Q: What does rev-vdW-DF2 give for P absorbed interstitially just under the Si-terminated NbSi2(10-12) surface (1.0 P/nm², most stable site at depth ≤ 2.15 Å) (remark: a host atom moved far off its site; metastable, as a structure with a displaced host atom lies over 1 eV lower)?
A: The lowest of the three P normal-mode frequencies in a rigid host is 203 cm^-1, the middle of the three vibrational frequencies of P (host atoms fixed) is 253 cm^-1 and the P vibrational frequency (highest of three modes, frozen lattice) is 429 cm^-1.